{"compound": "platinum sulfide (Pt2S3)", "space_group": "C2/m, no. 12", "method": "r2SCAN+D4", "net spin moment [μB per atom]": 0.00}
{"compound": "neodymium chromium boride (NdCrB4)", "space_group": "Pbam, no. 55", "method": "r2SCAN+rVV10", "remark": "4f moments left out", "net spin moment [μB per atom]": 0.00}
{"compound": "intermetallic Hf6Ni7Al16", "space_group": "Fm-3m, no. 225", "method": "r2SCAN meta-GGA", "net spin moment [μB per atom]": 0.00}
{"compound": "Ba3Ru2O7", "space_group": "I4/mmm", "method": "r2SCAN+U", "remark": "the magnetic order is undecided", "net spin moment [μB per atom]": 0.33}
{"compound": "strontium zinc arsenide (SrZn2As2)", "space_group": "Pnma, no. 62", "method": "r2SCAN meta-GGA", "net spin moment [μB per atom]": 0.00}
{"compound": "hafnium aluminum carbide (Hf2Al4C5)", "space_group": "R-3m, no. 166", "method": "r2SCAN meta-GGA", "net spin moment [μB per atom]": 0.00}
{"compound": "Y2FeAl3", "space_group": "R-3m", "method": "r2SCAN meta-GGA", "net spin moment [μB per atom]": 0.43}
{"compound": "lanthanum indium oxide (La3In5O12)", "space_group": "Ia-3d, no. 230", "method": "HSE06+D3", "net spin moment [μB per atom]": 0.00}
{"compound": "lanthanum aluminum sulfide (La2AlS)", "space_group": "Cmcm, no. 63", "method": "r2SCAN meta-GGA", "net spin moment [μB per atom]": 0.00}
{"compound": "zirconium nickel antimonide (ZrNi15Sb4)", "space_group": "P4/mmm, no. 123", "method": "r2SCAN meta-GGA", "net spin moment [μB per atom]": 0.05}
{"compound": "Ag2PdP2O7", "space_group": "C2/c, no. 15", "method": "r2SCAN+rVV10", "net spin moment [μB per atom]": 0.00}
{"compound": "intermetallic TiZn4", "space_group": "Imma, no. 74", "method": "DFT (PBEsol)", "net spin moment [μB per atom]": 0.00}